DFT results

Calculations on oxygen vacancy (V_O) close to the interface between amorphous Al2O3 and amorphous In3GaZn2O8 (0.1 Å from interface 1 in a-In3GaZn2O8, coordinated by 1 Al, 1 Ga and 1 In) with HSE06 (remark: one site in one model; one charge is only metastable; a lower structure may be missing; this method missed its lab check) yield a (+2/+1) charge transition level above the a-In3GaZn2O8 VBM of 3.64 eV, a trap depth below the conduction band of amorphous In3GaZn2O8, +2/+1 transition of -1.38 eV, a (+2/+1) charge transition level above the a-Al2O3 VBM of 3.47 eV and a trap depth below the conduction band of amorphous Al2O3, +2/+1 transition of 1.97 eV.

Calculations on V_O + S near the interface of a-HfO2 on a-In3GaZn2O8 (distance from interface 1 into the amorphous In3GaZn2O8: 0.5 Å) with HSE06 (remark: one site in one model; a metastable level; the glass itself may hold the carrier; includes a wider rearrangement of the stack; this method missed its lab check) yield a (+3/+2) charge transition level above the a-In3GaZn2O8 VBM of 0.37 eV.